## 4H-SiC(000-1), with one H on each top C atom, after adsorbing 1.0 HCl per nm², removal of one surface atom as SiCl(g), 0.98 nm² cell
rev-vdW-DF2//r2SCAN+rVV10 results
remark: not checked against measurements; a rebuilt layer, which a real surface needn't reach; an upper bound; on the hexagonally stacked one of this polytype's two terraces
ΔE_removal at the most favorable site found, with any ligands drawn from the surface: 8.80 eV

## Si(110), with one H on each top Si atom, after replacing 9.6 H per nm² by I, removal of one surface atom as SiI4(g), 1.25 nm² cell
HSE06//r2SCAN+rVV10 results
remark: not checked against measurements; a rebuilt layer, which a real surface needn't reach; an upper bound
ΔE_removal at the most favorable site found, with any ligands drawn from the surface: 2.03 eV

## initially clean Ge(100)-p(2×2) with buckled dimers after adsorption of 7.8 Cl atoms per nm², removal of one surface atom as GeCl2(g), surface unit cell of 1.28 nm²
rev-vdW-DF2//r2SCAN+rVV10 results
remark: not checked against measurements; a rebuilt layer, which a real surface needn't reach; an upper bound
ΔE_removal at the most favorable site found, with any ligands drawn from the surface: 0.65 eV